First-principles data

Compound & Symmetry & System & Theory & Remark & Result \\
\hline
anti-CdI2-type Ti$_{2}$O & P$\bar{3}$m1 & point defect Au$_{\mathrm{Ti}}$, doped with 25% gold & LDA & - & electronic density of states near the Fermi level (within about 0.4 eV) 0.638 states/eV per atom \\
Cs$_{3}$PtO$_{4}$ & I4/mmm & point defect Se$_{\mathrm{O}}$, substituted fraction x = 1/16 & GGA-PBEsol & doubtful: the cell isn't fully relaxed & electronic density of states near the Fermi level (within about 0.4 eV) 0.977 states/eV per atom \\
La$_{8}$Si$_{5}$As & I$\bar{4}$ & point defect Vac$_{\mathrm{Si}}^{0}$ (site 1 of 2), supercell size: 28 atoms & HSE & - & electronic density of states near the Fermi level (within about 0.4 eV) 0.681 states/eV per atom \\
Ta$_{2}$CSe$_{2}$ & C2/m & - & LDA & - & electronic density of states near the Fermi level (within about 0.4 eV) 0.225 states/eV per atom \\
Mg$_{4}$Zn$_{3}$ & P6$_{3}$/m & - & MVS & - & electronic density of states near the Fermi level (within about 0.4 eV) 0.247 states/eV per atom \\
Cu$_{3}$AsS$_{4}$ & P$\bar{4}$3m & vanadium incorporated on the As sublattice, substituted fraction x = 1/4 & rev-vdW-DF2 & doubtful: the average over energy may be far from the value at the Fermi level itself, and can even change the other way & electronic density of states near the Fermi level (within about 0.4 eV) 0.394 states/eV per atom \\
La$_{2}$PdSb$_{2}$ & P6$_{3}$mc & point defect Pd$_{\mathrm{i}}^{0}$, supercell size: 40 atoms & mBEEF & - & electronic density of states near the Fermi level (within about 0.4 eV) 0.196 states/eV per atom \\
Pt2CuAl & P4/mmm & - & r2SCAN+SOC & - & electronic density of states near the Fermi level (within about 0.4 eV) 0.214 states/eV per atom \\
Ta$_{2}$Cu$_{3}$ & I4/mmm & point defect Ni$_{\mathrm{Cu}}$ (next to 8 Cu and 4 Ta), substituted fraction x = 1/15 & r²SCAN & - & electronic density of states near the Fermi level (within about 0.4 eV) 0.758 states/eV per atom \\
AuSn$_{4}$Sb$_{3}$ & Pmn2$_{1}$ & point defect Ga$_{\mathrm{Sn}}$ (site 1 of 3), substituted fraction x = 1/16 & r²SCAN & - & electronic density of states near the Fermi level (within about 0.4 eV) 0.203 states/eV per atom \\
TiTaNb$_{2}$C$_{3}$ & R3m & point defect Vac$_{\mathrm{Ti}}^{0}$, supercell size: 28 atoms & GGA-PBEsol & - & electronic density of states near the Fermi level (within about 0.4 eV) 0.391 states/eV per atom \\
Ba$_{2}$Mg$_{4}$AgAuSi$_{2}$ & Amm2 & - & MS-PBEl & - & electronic density of states near the Fermi level (within about 0.4 eV) 0.417 states/eV per atom; mixing energy relative to BaMg$_{2}$AuSi and BaMg$_{2}$AgSi in the I4mm structure -0.159 meV atom⁻¹ \\
CaLa3Ti4O12 & Pm & F substituting for O (site 7 of 8), 1 in 24 & HSE & doubtful: the cells may differ in a second way, such as a distortion that only some of them made, so their differences needn't come from the stated change & electronic density of states near the Fermi level (within about 0.4 eV) 0.224 states/eV per atom \\
Ba$_{2}$Pd$_{6}$BSb & C2/m & - & HSE & doubtful: the average over energy may be far from the value at the Fermi level itself, and can even change the other way & electronic density of states near the Fermi level (within about 0.4 eV) 0.392 states/eV per atom \\
La$_{5}$PdCu$_{2}$ & Fmmm & - & r2SCAN+SOC & - & electronic density of states near the Fermi level (within about 0.4 eV) 1.161 states/eV per atom \\
Hf2TiRu & P4/mmm & - & SCAN & - & electronic density of states near the Fermi level (within about 0.4 eV) 1.075 states/eV per atom \\
Ta$_{2}$NbWSi$_{8}$ & P2/m & point defect Nb$_{\mathrm{Ta}}^{0}$ (site 2 of 2), supercell size: 24 atoms & SCAN & - & electronic density of states near the Fermi level (within about 0.4 eV) 0.257 states/eV per atom \\
RhCu8 & I4/mmm & Pt substituting for Cu (next to 10 Cu and 2 Rh), 1 in 24 & HSEsol & - & electronic density of states near the Fermi level (within about 0.4 eV) 0.311 states/eV per atom \\
Ti$_{4}$Co$_{7}$Ge$_{3}$Si$_{3}$ & R3m & point defect Ge$_{\mathrm{Co}}^{0}$ (6-fold site), supercell size: 34 atoms & GGA-PBEsol & - & electronic density of states near the Fermi level (within about 0.4 eV) 0.779 states/eV per atom \\
Ti$_{2}$ZnN & P6$_{3}$/mmc & - & HSE & - & electronic density of states near the Fermi level (within about 0.4 eV) 0.354 states/eV per atom \\
VMo4Ge3 & I4/mcm & - & r²SCAN & - & electronic density of states near the Fermi level (within about 0.4 eV) 0.585 states/eV per atom \\
LaNiGa & P6$_{3}$/mmc & point defect Vac$_{\mathrm{Ga}}^{0}$, supercell size: 24 atoms & GGA-PBEsol & - & electronic density of states near the Fermi level (within about 0.4 eV) 0.892 states/eV per atom \\
Y$_{8}$SiSe$_{3}$S$_{4}$ & R$\bar{3}$m & point defect Y$_{\mathrm{i}}^{0}$, supercell size: 32 atoms & r²SCAN & - & electronic density of states near the Fermi level (within about 0.4 eV) 0.417 states/eV per atom \\
alpha-Sn & Fd$\bar{3}$m & point defect Al$_{\mathrm{Sn}}$, doped with 12.5% aluminum & rev-vdW-DF2 & - & electronic density of states near the Fermi level (within about 0.4 eV) 0.394 states/eV per atom \\
MgTiCu4In2 & P4/mmm & neutral Cu vacancy, 32-atom cell & HSE & - & electronic density of states near the Fermi level (within about 0.4 eV) 0.297 states/eV per atom \\
La$_{3}$B$_{4}$ & Immm & point defect Vac$_{\mathrm{B}}^{0}$ (site 2 of 2), supercell size: 35 atoms & r²SCAN & - & electronic density of states near the Fermi level (within about 0.4 eV) 0.673 states/eV per atom \\
hexagonal Ta$_{2}$N & P$\bar{3}$1m & point defect F$_{\mathrm{N}}$ (site 1 of 2), substituted fraction x = 1/9 & rev-vdW-DF2 & - & electronic density of states near the Fermi level (within about 0.4 eV) 0.475 states/eV per atom \\
Pd$_{4}$Al & P2$_{1}$3 & point defect Ni$_{\mathrm{Pd}}$ (site 1 of 2), doped with 3.12% nickel & r²SCAN & - & electronic density of states near the Fermi level (within about 0.4 eV) 0.646 states/eV per atom \\
Ta$_{5}$Nb$_{3}$C$_{4}$ & Cm & point defect W$_{\mathrm{Nb}}$ (site 1 of 3), doped with 16.7% tungsten & r²SCAN & - & electronic density of states near the Fermi level (within about 0.4 eV) 0.299 states/eV per atom \\
La2IrNi4Sb3 & P-4m2 & Sn substituting for Sb (4-fold site), 16.7% Sn & vdW-DF-C09 & - & electronic density of states near the Fermi level (within about 0.4 eV) 0.922 states/eV per atom \\
Li$_{3}$CeAs$_{2}$ & P$\bar{3}$m1 & - & r²SCAN & - & electronic density of states near the Fermi level (within about 0.4 eV) 1.195 states/eV per atom; spin polarisation near the Fermi level 88.30 %; maximum local spin moment 0.803 μB \\
Sc$_{3}$RuCo$_{2}$Ga$_{3}$ & P31m & point defect Ru$_{\mathrm{Ga}}^{0}$, supercell size: 27 atoms & HSE & doubtful: the run may have ended in a false, metastable or unconverged electronic or spin state & electronic density of states near the Fermi level (within about 0.4 eV) 0.461 states/eV per atom; spin polarisation near the Fermi level -8.10 %; M$_{tot}$ per cell 6.976 μB; maximum local spin moment 1.773 μB \\